We ran r2SCAN+rVV10 on Be₂SnSiP₄ (space group Pmn2₁) and found that its incompressibility is 91 GPa.

When CoAlSi (space group F4̄3m) is calculated with r2SCAN, the elastic shear modulus is 61 GPa and the Young's modulus (Y) is 163 GPa.